Computed values

We ran Boltzmann equation in PET-MAD, on a structure that the potential relaxed and DFT didn't on orthorhombic WO$_{3}$ (Pnma, No. 62) (temperature: 300) and found that its wave-like tunneling fraction of κ$_{L}$ at 300 K from the Boltzmann transport equation with a machine learning potential is 5 %, its four-phonon scattering rate normalized to the total rate for heat-carrying phonons at 300 K (BTE with MLP force constants) is 12 % and its phonon MFP at 50% of cumulative κ$_{L}$ at 300 K from the Boltzmann transport equation with an MLIP is 14.5 nm.